DFT results

With rev-vdW-DF2, we obtain for MnGeO2 (C2/m) a mean distance between the manganese site and the 4 closest atoms of 2.165 Å.